Calculated properties

| compound | case | functional | remark | result |
|---|---|---|---|---|
| slab model of the tetragonal HfO2 (101) surface (P42/nmc, free-standing, 5 cation layers) | 4 adsorbed H2O per face per 45 Å² surface unit cell, indices based on a 3.6 × 3.6 × 5.2 Å unit cell | r²SCAN+rVV10 | not checked against measurements; it may have no barrier to the lower form; some molecules are loosely bound and turn easily; sensitive to the arrangement of H; only metastable | average bond length of 2-fold cation-coordinated OH at the termination with the higher vacuum level 2.13 Å; average partial charge (Bader) on OH attached to 2 cations on the face where the vacuum level is higher -0.68 e; mean Bader charge of H2O bound to no cations (at the face with the higher vacuum level) 0.00 e; mean bond distance of H2O attached to 1 cation on the side with the higher vacuum level 2.31 Å; avg. Bader charge of 1-fold cation-coordinated H2O on the slab face with higher E_vac 0.02 e |
| freestanding (100)-oriented Hf0.5Zr0.5O2 thin film 6 cation layers thick, cut from the ferroelectric orthorhombic Pca2_1 phase | polar axis: c, ordering: alternate Hf and Zr planes, adsorbate loading per face: 2 HF per 26 Å² | r²SCAN+rVV10 | not checked against measurements | mean length of the bonds from OH to its 2 coordinating metal ions at the negative polar termination 2.12 Å; average net Bader charge of 2-fold cation-coordinated OH at the negative polar surface -0.64 e |